DFT results

Task: estimate the r²SCAN+D4 result for a substitutional arsenic impurity at the sulfur site (site 3 of 3) in a sheet of N2S3Cl2 (1 in 15).
Answer: net spin moment of the cell 1 μB and largest spin moment on one atom 0.151 μB

Q: What does r²SCAN give for a (110)-oriented surface of ZrNbMn2 (No. 225) (4.4 Å film)?
A: The mean distance to the nearest neighbour is 2.592 Å, the distance between the film's outermost nuclei is 3.031 Å and the shortest distance between two atoms is 2.531 Å.

Q: What does r²SCAN give for Sc2Mn3Cd4 (No. 69)?
A: The density of states within about 0.4 eV of the Fermi level is 0.715 states/eV per atom, the spin polarisation near the Fermi level is -37.59 % and the largest spin moment on one atom is 3.856 μB.

Q: What does HSE give for a neutral sodium interstitial defect in spinel CdIn2O4 (No. 227) (28-atom cell)?
A: The calculated widest gap near the Fermi level is 2.097 eV and the calculated gap between filled and empty levels is 0.000 eV.

Task: estimate the r²SCAN+D3(BJ)-ATM result for a substitutional iodine impurity at the bromine site in a sheet of NbS2Br2 (1 in 12).
Answer: ionization potential 5.86 eV

Q: What does vdW-DF-cx give for a (100)-oriented surface of Hf2NiSi2 (No. 127) (12.3 Å film) (remark: doubtful: it includes the strain energy of another functional's geometry)?
A: The surface energy is 2.44 J/m2.

Q: What does PET-MAD-S 1.6 (machine-learned potential) give for Ga2GeTe (I-42d) (remark: without LO-TO splitting)?
A: The highest zone-center phonon is 295 cm-1.

Q: What does PET-OMat-S (machine-learned potential) give for the (100) surface of SrNiGeN (P4/nmm) (3.8 Å film)?
A: The surface energy is 0.92 J/m2.

Q: What does r²SCAN give for a (010)-oriented surface of Mg2Au3Cu (No. 65) (13.4 Å film)?
A: The surface energy is 0.99 J/m2.

Q: What does HSE give for a substitutional niobium impurity at the vanadium site in MgV2O4 (No. 141) (1 in 8) (remark: doubtful: the run may have ended in a false, metastable or unconverged electronic or spin state)?
A: The density of states within about 0.4 eV of the Fermi level is 0.067 states/eV per atom and the spin polarisation near the Fermi level is 91.00 %.

Q: What does r²SCAN give for a neutral zinc vacancy in Sc3Cu2Zn3 (No. 189) (24-atom cell, from the pure elements)?
A: The formation energy is 1.48 eV.

Q: What does r²SCAN give for a substitutional gold impurity at the copper site in Ni2CuAl3 (No. 123) (1 in 4)?
A: The substitution energy is 0.10 eV.

Task: estimate the HISS+SOC result for GaNbO4 (No. 13).
Answer: calculated band gap 5.57 eV

Task: estimate the HSE result for N substituting for O (3-fold site) in ZnIn2TiO6 (R3) (1 in 24).
Answer: calculated gap between filled and empty levels 2.346 eV, net spin moment of the cell 1 μB and largest spin moment on one atom 0.682 μB

Task: estimate the r²SCAN result for Zr3NbC2N2 (No. 187).
Answer: lattice constant a 3.193 Å, lattice constant c 10.93 Å, density 7.200 g/cm³, mean distance to the nearest neighbour 2.278 Å and shortest distance between two atoms 2.257 Å

Task: estimate the GGA-PBEsol result for ordered Cs0.5Li0.5CuBr2 (No. 23).
Answer: bulk modulus 10 GPa